Compound  System  Functional  Remark  Transition-state energy relative to the gas-phase reactant [eV]
the reaction Rh(acac)3* → Rh(acac)2* + acac* on Rh(111) precovered with 5.1 H per nm²  1.57 nm² cell, acac: acetylacetonate  rev-vdW-DF2  this method missed its lab check on clean surfaces' barriers; any barrier to entering the layer is left out; DFT didn't follow the whole path  -1.35